According to HSE06, a free-standing 2D crystal of PtHfSe$_{10}$ (in the HfZrSe$_{10}$ lattice) (remark: doubtful: this k-mesh is coarse for a metal) has an E$_{vac}$ − E$_{F}$ of 5.12 eV.